Computed values

At the DFT (LDA) level, the point defect C_{B} (site 2 of 2) in B1 S2 (space group P21/c, no. 14) (1 in every 8 substituted) shows a net spin moment of the cell of 1 μB and a largest spin moment on one atom of 0.450 μB.
According to DFT (LDA), the point defect Al_{Si} (site 1 of 4) in ordered Sn0.1Si0.4Ge0.5 (space group R3m, no. 160) (1 in every 16 substituted) has a density of states within about 0.4 eV of the Fermi level of 0.092 states/eV per atom.